{"compound": "Co3Ag2", "space_group": "P3m1, trigonal", "system": "substitutional nickel on the cobalt site (site 5 of 6), x_Ni = 16.7%", "method": "SOGGA", "near-Fermi-level density of states (DOS, window half-width ≈ 0.4 eV) [states/eV per atom]": 0.919, "spin polarization P close to the Fermi level [%]": -63.17, "net μ_spin per cell [μB]": 9.309, "highest spin moment of any atom [μB]": 1.831}
{"compound": "Pb4Si4Ge3C5", "space_group": "Imm2", "method": "WC", "near-Fermi-level density of states (DOS, window half-width ≈ 0.4 eV) [states/eV per atom]": 0.232}
{"compound": "LiIn2BiSe2", "space_group": "I-4m2", "method": "optB88-vdW", "remark": "doubtful", "near-Fermi-level density of states (DOS, window half-width ≈ 0.4 eV) [states/eV per atom]": 0.137}
{"compound": "Al8N4P2SbAs", "space_group": "Pm", "method": "LDA", "near-Fermi-level density of states (DOS, window half-width ≈ 0.4 eV) [states/eV per atom]": 0.187}
{"compound": "TaMo4", "space_group": "I4/mmm, tetragonal", "method": "HSEsol", "near-Fermi-level density of states (DOS, window half-width ≈ 0.4 eV) [states/eV per atom]": 0.346}
{"compound": "Ba5Sr4Ca4", "space_group": "P-1, triclinic", "system": "neutral barium monovacancy (site 1 of 3), periodic cell with 26 atoms", "method": "HSE06", "near-Fermi-level density of states (DOS, window half-width ≈ 0.4 eV) [states/eV per atom]": 1.186}
{"compound": "LaZnSn", "space_group": "P63/mmc", "method": "rev-vdW-DF2", "near-Fermi-level density of states (DOS, window half-width ≈ 0.4 eV) [states/eV per atom]": 0.278}
{"compound": "ordered Ta0.25Nb0.75Al3", "space_group": "P2/m, monoclinic", "system": "substitutional germanium on the aluminum site (site 1 of 6), 1/24 substitution", "method": "r²SCAN+D3(BJ)", "near-Fermi-level density of states (DOS, window half-width ≈ 0.4 eV) [states/eV per atom]": 0.183}
{"compound": "La2Zn5Al3", "space_group": "P-4m2", "system": "neutral La vacancy, 40-atom cell", "method": "HISS", "near-Fermi-level density of states (DOS, window half-width ≈ 0.4 eV) [states/eV per atom]": 0.351}
{"compound": "Ge2Si3C3", "space_group": "Pm, monoclinic", "method": "HSE06", "near-Fermi-level density of states (DOS, window half-width ≈ 0.4 eV) [states/eV per atom]": 0.154}
{"compound": "Zr2Zn3Al3", "space_group": "Pmmm, orthorhombic", "system": "neutral zinc on the zirconium site, periodic cell with 32 atoms", "method": "r²SCAN", "near-Fermi-level density of states (DOS, window half-width ≈ 0.4 eV) [states/eV per atom]": 0.313}
{"compound": "Ti2Ru2NiAl", "space_group": "P3m1, trigonal", "system": "neutral ruthenium monovacancy (next to 2 Al, 3 Ni, 3 Ru and 6 Ti), periodic cell with 36 atoms", "method": "r²SCAN", "near-Fermi-level density of states (DOS, window half-width ≈ 0.4 eV) [states/eV per atom]": 0.695}
{"compound": "Ca4Sn2N", "space_group": "I4_1/amd, tetragonal", "system": "substitutional phosphorus on the nitrogen site, 1/4 substitution", "method": "r²SCAN+SOC", "near-Fermi-level density of states (DOS, window half-width ≈ 0.4 eV) [states/eV per atom]": 0.460}
{"compound": "HfNb2B4", "space_group": "Immm, orthorhombic", "system": "neutral interstitial oxygen atom, periodic cell with 35 atoms", "method": "r²SCAN+D3(BJ)-ATM", "near-Fermi-level density of states (DOS, window half-width ≈ 0.4 eV) [states/eV per atom]": 0.183}
{"compound": "W2Ru3Co3", "space_group": "P-6m2, hexagonal", "method": "HSE12s", "near-Fermi-level density of states (DOS, window half-width ≈ 0.4 eV) [states/eV per atom]": 0.404}
{"compound": "MgNiSi", "space_group": "I4/mmm, tetragonal", "system": "substitutional germanium on the silicon site, 1/10 substitution", "method": "PBEsol", "near-Fermi-level density of states (DOS, window half-width ≈ 0.4 eV) [states/eV per atom]": 0.511}
{"compound": "PtCoO2", "space_group": "R-3m", "system": "Cl substituting for O, 1 in 14", "method": "PBEsol", "near-Fermi-level density of states (DOS, window half-width ≈ 0.4 eV) [states/eV per atom]": 0.404}
{"compound": "AgBi3Te4", "space_group": "I4/mmm", "method": "HISS", "near-Fermi-level density of states (DOS, window half-width ≈ 0.4 eV) [states/eV per atom]": 0.396}
{"compound": "Co2HfSi2", "space_group": "I4/mmm, tetragonal", "system": "substitutional gold on the silicon site, 1/10 substitution", "method": "AM05", "near-Fermi-level density of states (DOS, window half-width ≈ 0.4 eV) [states/eV per atom]": 0.614}
{"compound": "ZrTiMo2C4", "space_group": "P-1", "method": "optB88-vdW", "near-Fermi-level density of states (DOS, window half-width ≈ 0.4 eV) [states/eV per atom]": 0.348}
{"compound": "TiMo6Al", "space_group": "C2/m", "system": "neutral C interstitial, 24-atom cell", "method": "r²SCAN+D3(BJ)-ATM", "near-Fermi-level density of states (DOS, window half-width ≈ 0.4 eV) [states/eV per atom]": 0.614}
{"compound": "Co2Cu4Al", "space_group": "Cm, monoclinic", "method": "PBEsol", "near-Fermi-level density of states (DOS, window half-width ≈ 0.4 eV) [states/eV per atom]": 0.600, "spin polarization P close to the Fermi level [%]": -40.64, "highest spin moment of any atom [μB]": 1.657}
{"compound": "Ba2SrIn", "space_group": "P4/mmm, tetragonal", "method": "rev-vdW-DF2", "near-Fermi-level density of states (DOS, window half-width ≈ 0.4 eV) [states/eV per atom]": 1.135}
{"compound": "RhIn4", "space_group": "P2/m", "system": "neutral In-on-Rh antisite, 30-atom cell", "method": "SOGGA", "near-Fermi-level density of states (DOS, window half-width ≈ 0.4 eV) [states/eV per atom]": 0.485}